Simulation summary

MoSSe, free-standing 2D crystal by HSEsol -> computed bandgap energy 2.3 eV
ordered W0.375Mo0.625N (P3m1), uniaxially strained by +2.4% along [0001] by GGA-PBEsol -> computed bandgap energy 0.0 eV
Ba3ZrPb2O9 (P-3m1), at the lattice parameters of Ba3ZrSn2O9 by r²SCAN -> computed bandgap energy 2.1 eV
Na3NbO8 (I-42m) by LDA -> computed bandgap energy 2.7 eV
Co2Ge (Pnma), +1% biaxial strain in the (010) plane by vdW-DF2 -> computed bandgap energy 0.0 eV; vs observed: unstrained Co2Ge (hexagonal, P63/mmc): band gap 0 eV (metallic, no gap)
MoCrO4 (Cmm2) by GGA-PBEsol -> computed bandgap energy 0.0 eV
ZrPtSi (F-43m), ε_biax = -0.5% in the (001) plane by LDA -> computed bandgap energy 1.4 eV
HfV5CN5 (P3m1), ε_biax = -2.4% in the (0001) plane by LAK -> computed bandgap energy 0.0 eV